Simulation summary

hybrid DFT (HSE06) run on HfO2 (space group Pca21), La on Hf's site next to Mg on Hf's site, charge 0, spin 1/2, about C1 symmetry, nucleus: O with 2 Hf at 2.03 Å and 1 La at 2.37 Å, 2.54 Å from the atom with the most spin (remark: the electron may be partly the host's own) finished: ¹⁷O HFC principal value Aii (lowest in magnitude) = 0.48 MHz, ¹⁷O principal hyperfine coupling constant (middle by magnitude) = 0.74 MHz, ¹⁷O HFC principal value Aii (greatest in magnitude) = -41.1 MHz, core-polarisation term of the isotropic ¹⁷O HFCC = 11.7 MHz
r²SCAN molecular dynamics run on α-cristobalite SiO2(101) with 4.9 F per nm², then modified (O replaced by 2 F: 3.7 per nm²), recoil ejection of OSiF3 from the surface, OSiF3 launched as a whole with 13.1 eV along the outward normal, its O having 1 bond to surface Si and lying 2.54 Å below the outermost atom, 1.63 nm² surface cell, T = 0 K, single trajectory finished: outward z-displacement of OSiF3 at time 11.96 fs = 0.580 Å, outward z-displacement of OSiF3 at time 22.94 fs = 1.05 Å, outward z-displacement of OSiF3 at time 37.41 fs = 1.57 Å, outward z-displacement of OSiF3 at time 53.76 fs = 2.02 Å, outward z-displacement of OSiF3 at time 80.18 fs = 2.54 Å, outward z-displacement of OSiF3 at time 106.7 fs = 3.01 Å
DFT (r2SCAN) run on Ru (space group P63/mmc), B-N pair (interstitial B and interstitial N), 96-site supercell finished: d(B–N) in the lowest-energy structure found = 4.30 Å